FeCo15Ni4 (P4/mmm); r²SCAN; formation energy 0.00 eV/atom
orthorhombic Li2VTeO6 (No. 34); r²SCAN; formation energy -1.96 eV/atom